DFT results

NH₂ on O/Ru(0001) at an O precoverage of 11.8 atoms/nm², slab area 1.02 × 10⁻¹⁴ cm² per cell by rev-vdW-DF2 (remark: this method missed its lab check on clean surfaces) -> reaction energy of formation from gaseous NH₃ and gaseous H₂ -0.20 eV, coverage-induced change in adsorption energy from the clean surface (positive if weaker) 0.55 eV
P(CH3)2 adsorbed on Cu(111) by RPBE//rev-vdW-DF2 (remark: the same calculation in rev-vdW-DF2 missed its lab check) -> formation energy (gas-phase references: CH₄, PH₃, H₂) 0.93 eV
MoF on C/Mo(110) at an C precoverage of 8.9 atoms/nm², slab area 1.12 × 10⁻¹⁴ cm² per cell by r²SCAN+rVV10//rev-vdW-DF2 (remark: the same calculation in rev-vdW-DF2 missed its lab check on clean surfaces; the surface itself rearranges; the layer rearranges into a higher form than its reference, and a lower one may exist; the layer has a lower arrangement that the search missed; may include a further rebuilding of the surface) -> ΔE_f (vs. Mo(s), HF(g), H₂(g)) -1.89 eV, coverage-induced change in adsorption energy from the clean surface (positive if weaker) -1.48 eV
Rh(CF₃C(O)CC(CF₃)O) on the Rh(111) surface by rev-vdW-DF2 (remark: this method missed its lab check) -> energy of formation from Rh(s), H₂O(g), CH₄(g), HF(g) and H₂(g) 10.19 eV
AlH on Al-terminated RuAl(100) by rev-vdW-DF2 (remark: this method missed its lab check) -> formation energy from bulk Al and gaseous H₂ 0.22 eV
Ir(CO)₄_ads on iridium (111) by RPBE//rev-vdW-DF2 (remark: the same calculation in rev-vdW-DF2 missed its lab check; a ligand is bound by another atom than usual; some starts fell apart, so it may be short-lived) -> E_f (vs. Ir(s), CH₄(g), H₂O(g), H₂(g)) 6.59 eV
CCHC(CHC)CHC_ads on nickel (111) by rev-vdW-DF2 (remark: this method missed its lab check) -> reaction energy of formation from gaseous CH₄ and gaseous H₂ 8.57 eV
SiCl* on the Ni-terminated δ-Ni₂Si(100) surface (axes b < a < c) by rev-vdW-DF2 (remark: this method missed its lab check) -> formation energy (gas-phase references: SiH₄, HCl, H₂) -1.74 eV
interstitial F in amorphous In-Ga-Zn-O with an In:Ga:Zn atomic ratio of 10:1:1, fluoride site at q = -1, bond lengths F–Zn 1.98 Å, F–In 2.22 and 2.54 Å, Fermi level at the CBM, relative to ½F₂ by HSE06 (relaxed in HSE06) (remark: a learned potential made the glass; not checked against measurements; one site in one model) -> defect formation energy, q = -1 -3.02 eV
single O₂ molecule in an interstitial position in amorphous 1:1 Ga-Zn oxide, next to a cavity, relaxed structure at charge 0: triplet-state O₂, first O not metal-bound, second O bound to Zn at 2.39 Å, E_F = E_C, O₂ gas reference by HSE06 (relaxed in HSE06) (remark: a learned potential made the glass; not checked against measurements, and a related check on crystals missed; without dispersion; one site in one model) -> defect formation energy, q = 0 0.70 eV, defect formation energy, q = -1 -0.50 eV, defect formation energy, q = -2 -1.02 eV
interstitial H₂ molecule in a-InGaZnO of composition In:Ga:Zn = 1:3:6, E_F at the conduction band minimum, H₂ gas reservoir, average for sites adjoining voids by HISS (remark: a learned potential made the glass; not checked against measurements) -> energy of formation at charge 0 with H₂ remaining intact 0.09 eV
Cl-doped amorphous In-Zn-O (one Cl_O, In:Zn = 1:1), fourfold O site in the pristine host with Zn at 1.93 Å and In at 2.11, 2.13 and 2.62 Å, E_F = E_C, ½Cl₂ and ½O₂ as references by HISS (remark: a learned potential made the glass; not checked against measurements; one site in one model; includes a lasting rearrangement of the glass) -> defect formation energy, q = +1 0.68 eV
CH₂N adsorbed on the Al-terminated θ-CuAl₂(001) surface by r²SCAN+rVV10//rev-vdW-DF2 (remark: the same calculation in rev-vdW-DF2 missed its lab check) -> formation energy (gas-phase references: CH₄, NH₃, H₂) 0.64 eV
CH(ads) on β-Mo₂N(001) (Mo/N-term.) by r²SCAN+rVV10//rev-vdW-DF2 (remark: the same calculation in rev-vdW-DF2 missed its lab check) -> reaction energy of formation from gaseous CH₄ and gaseous H₂ 0.44 eV
interstitial F in amorphous In-Ga-Zn-O with an In:Ga:Zn atomic ratio of 2:2:1, site occupied as fluoride at defect charge -1, F bound 1.96 Å from Zn and 2.10 Å from In, electron chemical potential at the CBM, ½F₂ reference state by r2SCAN (remark: a learned potential made the glass; not checked against measurements; one site in one model) -> defect formation energy, q = -1 -3.27 eV
interstitial F in amorphous In-Ga-Zn-O with an In:Ga:Zn atomic ratio of 1:3:2, site occupied as fluoride at defect charge -1, F bound 2.03 Å from Zn and 2.03 Å from Ga, electron chemical potential at the CBM, ½F₂ reference state by HSE06 (relaxed in HSE06) (remark: a learned potential made the glass; not checked against measurements; one site in one model) -> defect formation energy, q = -1 -3.46 eV
nitrogen substituting for oxygen in amorphous indium gallium zinc oxide (In:Ga:Zn = 5:1:6), site bonds in the undoped host: Ga–O 1.82 Å, Zn–O 1.85 Å, In–O 2.06 Å, E_F = E_VBM + E_g, atomic references ½N₂ and ½O₂ by HISS (remark: a learned potential made the glass; not checked against measurements, and a related check on crystals missed; a single hole may be bound too weakly; one site in one model) -> defect formation energy, q = 0 4.55 eV
an O vacancy in amorphous In-Ga-Zn oxide (In:Ga:Zn = 2:3:1), mean over sites, Fermi level at the conduction band minimum, against ½O2 by r2SCAN (remark: a learned potential made the glass; not checked against measurements; some of its traps are shallow in r2SCAN, and may ionise in a larger cell) -> defect formation energy, q = 0 3.66 eV
H interstitial near the amorphous Al₂O₃/amorphous InGaZnO₄ interface, 0.5 Å inside a-InGaZnO₄ from interface 1, coordinated by 1 O (q = +1) or by 1 Ga and 1 Zn (q = -1), E_F = E_V of a-InGaZnO₄, H₂ molecule reference by HISS (remark: one site in one model; not checked against measurements) -> formation energy (q = +1) -4.30 eV, formation energy (q = 0) 2.39 eV, formation energy (q = -1) 4.79 eV
oxygen vacancy near the a-HfO₂/a-InGa₃Zn₂O₈ interface, 5.0 Å deep in a-InGa₃Zn₂O₈ from interface 2, bonded to 2 Ga and 1 In, for E_F at the valence band edge of a-InGa₃Zn₂O₈ and O₂ molecules as the reservoir by HSE06 (remark: one site in one model; not checked against measurements) -> formation energy (q = 0) 3.83 eV
nitrogen substituting for oxygen in amorphous indium gallium zinc oxide (In:Ga:Zn = 2:1:3), at an O site originally bonded to In at 2.05 Å, Zn at 2.16 Å, In at 2.28 Å, In at 2.29 Å, Fermi level at the conduction band minimum, against ½N2 and ½O2 by HSE06 (remark: a learned potential made the glass; not checked against measurements, and a related check on crystals missed; one site in one model) -> defect formation energy, q = +1 5.15 eV, defect formation energy, q = -1 4.16 eV
SiHI₂ adsorbate on a tetragonal MoSi₂(112) slab with Si termination and a pre-existing O adlayer of 12.1 atoms nm⁻², slab area 1.24 × 10⁻¹⁴ cm² per cell by RPBE//rev-vdW-DF2 (remark: the same calculation in rev-vdW-DF2 missed its lab check on clean surfaces; the surface itself rearranges; the layer has a lower arrangement that the search missed; may include a further rebuilding of the surface) -> formation energy (gas-phase references: HI, SiH₄, H₂) -0.79 eV
nitrogen substituting for oxygen in amorphous indium gallium zinc oxide (In:Ga:Zn = 1:4:1), O site originally coordinated by three Ga (1.85, 1.90, 2.13 Å) and one Zn (2.20 Å), E_F at the CBM, referenced to ½N₂ and ½O₂ by DD-PBE0 (remark: a learned potential made the glass; not checked against measurements, and a related check on crystals missed; one site in one model; includes a lasting rearrangement of the glass) -> defect formation energy, q = +1 5.85 eV
RuTi (Pm-3m), point defect V(Ti)⁰, chemical potentials bounded by the elemental phases or spontaneous vacancy formation, competing compounds not considered by PBEsol on r²SCAN geometries (remark: not checked against measurements) -> energy of formation at Ru-rich chemical potentials 2.15 eV, energy of formation at Ti-rich chemical potentials 3.66 eV